Calculated properties

Q: What does HSE06 (partly with r2SCAN force constants) + T-matrix and Boltzmann transport give for a Pt interstitial defect (Pt_i) in beta-trisilicon tetranitride (neutral defects, 1 × 10²⁰ cm⁻³, directionally averaged) (remark: the same calculation in r2SCAN missed its lab check; may not be converged in the phonon mesh; the change in the bonds probably reaches beyond the atoms calculated; this method makes the pure crystal's conductivity far too high)?
A: The increase in inverse thermal conductivity at 300 K is 4.9 m K/kW.